compound, space group, system, functional, remark, atomic p spin population ρ_p (PAW sphere) [electrons]
rutile SnO2, No. 136, "ruthenium-on-tin substitution (Ru(Sn)), charge 0, spin 1, about D2h symmetry, nucleus: O with 1 Ru at 2.01 Å and 2 Sn at 2.07 Å, 2.01 Å from the atom with the most spin, mean of 4 alike", HSE, -, 0.042
ZnO, -, "complex formed by a copper-on-zinc substitution and a tin-on-zinc substitution (Cu(Zn)–Sn(Zn)), charge +2, spin 1/2, about C1 symmetry, nucleus: O with 1 Cu at 1.90 Å and 3 Zn at 1.97 to 2.00 Å, 1.9 Å from the atom with the most spin", HSE, -, 0.045
baddeleyite (ZrO2), -, "complex formed by a hafnium-on-zirconium substitution and an oxygen self-interstitial (Hf(Zr)–O(i)), charge -1, spin 1/2, about C1 symmetry, nucleus: O with 1 O at 2.04 Å, 1 Hf at 2.08 Å and 2 Zr at 2.15 to 2.21 Å, 2.04 Å from the atom with the most spin", HSE, this charge is never the stable one, 0.332
HfZrO4, No. 7, "complex formed by a carbon-on-oxygen substitution and a titanium-on-hafnium substitution (C(O)–Ti(Hf)), polar orthorhombic phase, Hf and Zr in alternate (001) planes, charge -1, spin 1/2, on the O site with 2 Hf and 1 Zr at a mean 2.11 Å, about C1 symmetry, nucleus: O with 2 Zr at 2.03 to 2.15 Å and 1 Hf at 2.11 Å, 2.93 Å from the atom with the most spin", HSE, this charge is never the stable one, 0.013
monoclinic HfO2, -, "silver-on-hafnium substitution (Ag(Hf)), charge 0, spin 1/2, about C1 symmetry, nucleus: O with 2 Hf at 2.07 to 2.10 Å and 1 O at 2.36 Å, with the most spin", HSE, -, 0.637
hexagonal BN, -, "complex formed by a carbon-on-boron substitution and a magnesium-on-boron substitution (C(B)–Mg(B)), at the measured lattice, charge +1, spin 1/2, about C1 symmetry, nucleus: N with 2 B at 1.42 to 1.43 Å and 1 Mg at 1.97 Å, with the most spin", HSE, -, 0.399
AlN, -, "tin-on-aluminum substitution (Sn(Al)), charge 0, spin 1/2, about Cs symmetry, nucleus: N with 3 Al at 1.85 to 1.88 Å and 1 Sn at 2.16 Å, 2.16 Å from the atom with the most spin, mean of 3 alike", HSE, this charge is never the stable one, 0.097
MgO, -, "complex formed by a gallium-on-magnesium substitution and a lithium-on-magnesium substitution (Ga(Mg)–Li(Mg)), charge +1, spin 1/2, about Cs symmetry, nucleus: O with 5 Mg at 2.06 to 2.10 Å and 1 Li at 2.10 Å, 2.98 Å from the atom with the most spin, mean of 2 alike", HSE, "HSE06, which gave the structure, may spread the hole too far", 0.048
alpha-Al2O3, R-3c, "F on O's site next to Mg on Al's site, charge +1, spin 1/2, about C1 symmetry, nucleus: O with 4 Al at 1.87 to 2.03 Å, 2.49 Å from the atom with the most spin", HSE, "HSE06, which gave the structure, may spread the hole too far", 0.131
alpha-quartz SiO2, P3221, "Hf on Si's site next to N on O's site, charge +1, spin 1, about C1 symmetry, nucleus: O with 1 Si at 1.61 Å and 1 Hf at 1.88 Å, 2.86 Å from the atom with the most spin", HSE, -, 0.015
GaN, -, "complex formed by a manganese-on-gallium substitution and a silicon-on-gallium substitution (Mn(Ga)–Si(Ga)), charge +1, spin 2, about Cs symmetry, nucleus: N with 1 Mn at 1.94 Å and 3 Ga at 1.95 to 1.98 Å, 1.94 Å from the atom with the most spin", HSE, -, -0.058
monoclinic Ga2O3, -, "antimony-on-gallium substitution (Sb(Ga)), charge +1, spin 1/2, on the Ga site with 6 O at a mean 2.00 Å, about Cs symmetry, nucleus: O with 3 Ga at 1.89 to 2.12 Å and 1 Sb at 2.17 Å, 2.17 Å from the atom with the most spin, mean of 2 alike", HSE, this charge is never the stable one, 0.068
rutile GeO2, P42/mnm, "Al on Ge's site next to Ga on Ge's site, charge 0, spin 1, about Cs symmetry, nucleus: O with 1 Ge at 1.95 Å, 1 Al at 2.00 Å and 1 Ga at 2.06 Å, with the most spin", HSE, -, 0.686
cubic In2O3, -, "arsenic-on-oxygen substitution (As(O)), charge +2, spin 1/2, about C1 symmetry, nucleus: O with 1 As at 1.79 Å and 2 In at 2.23 to 2.24 Å, 1.79 Å from the atom with the most spin", HSE, this charge is never the stable one, 0.064
Si2N2O, Cmc21, "B on Si's site next to P on Si's site, charge +1, spin 1/2, about C1 symmetry, nucleus: N with 1 B at 1.66 Å and 2 Si at 1.81 to 1.82 Å, with the most spin", HSE, not fully relaxed, 0.525
bixbyite Y2O3, -, "titanium-on-yttrium substitution (Ti(Y)), charge +2, spin 1/2, on the Y site with 6 O at a mean 2.28 Å, about C1 symmetry, nucleus: O with 1 Ti at 1.90 Å and 3 Y at 2.40 to 2.54 Å, 2.83 Å from the atom with the most spin", HSE, -, 0.045